First-principles data

Compound & Symmetry & Case & Method & E_vac − E_F [eV] \\
\hline
Cs2Sb3Te6 & C2/m & (10-1) surface & r2SCAN+rVV10 & 4.3 \\
Fe2Mn3 & R-3m & (10-17) slab & r2SCAN & 3.9 \\